crystal	space group	system	method	remark	defect formation energy [eV]
In$_2$Ga$_5$As$_6$Sb	Imm2	neutral Ga-on-As antisite (site 4 of 6), 28 atoms per supercell, pure elements as reference	DFT-PBEsol	-	1.82
SnGeO$_4$	C2/m	neutral O-site vacancy (next to 1 Ge and 2 Sn), 36 atoms per supercell, pure elements as reference	DFT-PBEsol	-	4.08
CaPdCuGa	R3m	neutral Pd-on-Ca antisite, 32 atoms per supercell, pure elements as reference	DFT-PBEsol	-	2.09
MoIr5Al4	P4/mmm	neutral Al-on-Mo antisite, 40-atom cell, from the pure elements	DFT-HSE06	doubtful: it includes the strain energy of another functional's geometry	-0.20
RhCo$_2$Ni	P4mm	neutral Rh-on-Co antisite (next to 8 Co and 4 Ni), 32 atoms per supercell, pure elements as reference	DFT-PBEsol	-	0.14
SrBiO3	R3	neutral Li interstitial, 30-atom cell, from the pure elements	rSCAN	doubtful: it includes the strain energy of another functional's geometry	-1.44
BaMgZn$_2$Al$_2$	P$\bar{3}$m1	neutral Al-site vacancy, 24 atoms per supercell, pure elements as reference	SevenNet-0 (machine-learned potential)	-	0.68
triclinic Y4AlCl5	P-1	neutral Al self-interstitial, 30 atoms per supercell, pure elements as reference	r2SCAN+SOC	doubtful: it includes the strain energy of another functional's geometry	1.16
Hf$_2$MoGa$_5$	I4/mmm	neutral Ga-on-Hf antisite, 32 atoms per supercell, pure elements as reference	DFT-PBEsol	-	1.61
Mg$_5$Sc$_3$	Cmmm	neutral Mg-site vacancy (site 3 of 3), magnesium-rich, 32 atoms/cell	DFT-HSE06	doubtful: it includes the strain energy of another functional's geometry	1.59
MnS2	-	neutral Mn vacancy in a sheet, 36-atom cell, Mn-rich	DFT-r2SCAN	-	5.79
Ti3InN2	P63/mmc	neutral Ti interstitial, 48-atom cell, from the pure elements	PET-OMat-S (machine-learned potential)	-	5.61
PdPS	P213	neutral Pd-on-S antisite, 24-atom cell, from the pure elements	DFT-PBEsol	-	1.51
NaSrBO3	P21/c	neutral Sr vacancy, 48-atom cell, from the pure elements	DFT-r2SCAN	-	8.99
ZrV$_4$W	F$\bar{4}$3m	neutral vanadium-on-W antisite, 24 atoms per supercell, pure elements as reference	DFT-HSE06	doubtful: it includes the strain energy of another functional's geometry	0.96
LaRhNiSnAs	P4/nmm	neutral As-on-Rh antisite, 30 atoms per supercell, pure elements as reference	DFT-HSE06	doubtful: it includes the strain energy of another functional's geometry	1.05
Ti$_3$CoAl$_8$	P2/m	neutral Al-site vacancy (site 3 of 5), 24 atoms per supercell, pure elements as reference	DFT-r2SCAN	-	2.05
Ir$_3$RhSi$_4$	Pm	neutral Ir interstitial, 32 atoms per supercell, pure elements as reference	DFT-PBEsol	doubtful: a label or description may not fit the structure that was computed	3.14
CaCuO2	P4/mmm	neutral Li interstitial, 32-atom cell, from the pure elements	DFT-r2SCAN	-	0.26
TaNbRu$_4$Co$_2$	P4/mmm	neutral Co-on-Ru antisite, 32 atoms per supercell, pure elements as reference	DFT-PBEsol	-	0.02
Ga4N3P	I-42m	neutral P vacancy, 32-atom cell, from the pure elements	DFT-r2SCAN	-	3.11
Zr$_4$NbCN$_4$	R$\bar{3}$m	neutral Nb-on-Zr antisite (next to 6 N), 30 atoms per supercell, pure elements as reference	DFT-PBEsol	doubtful: it relaxed to a cell whose proportions differ from the given one's by over 8%	1.43
TaW3S4Se4	Imm2	neutral W vacancy (next to 4 S and 2 Se), 24-atom cell, from the pure elements	rVV10	-	3.66
CdIn$_2$GeO$_6$	R3	neutral In-site vacancy (site 1 of 2), 40 atoms per supercell, pure elements as reference	DFT-HSE06	doubtful: it includes the strain energy of another functional's geometry	8.51